| crystal | space group | system | method | result |
|---|---|---|---|---|
| rhombohedral lithium hexachlorohafnate | R-3 | - | HISS | calculated smallest direct gap 6.436 eV; hole mass (harmonic mean over directions) 1.704 m_e |
| Ag2GeS2Te | Imm2 | (010) surface, 17.8 Å film | HSE06 hybrid DFT | calculated smallest direct gap 1.077 eV |
| tetragonal actinium oxybromide | P4/nmm | - | r2SCAN meta-GGA | calculated smallest direct gap 4.728 eV |
| monoclinic MoWS2Te2 | P2/m | nanosheet, N = 2 layers | HISS | calculated smallest direct gap 1.820 eV |
| trigonal LaH2I | P-3m1 | - | rVV10 | calculated smallest direct gap 2.640 eV |
| monoclinic indium orthoniobate(001) surface | C2/m | 13.3 Å thick layer | HSE06 hybrid DFT | calculated smallest direct gap 4.857 eV |
| monoclinic Al2Ge2O7(001) surface | C2/c | 9.1 Å thick layer | HSE06@PBE | calculated smallest direct gap 5.424 eV |
| In2Al2AsSb3 | P3m1 | (11-20) surface, 8.8 Å film | HSE06 hybrid DFT | calculated smallest direct gap 1.772 eV |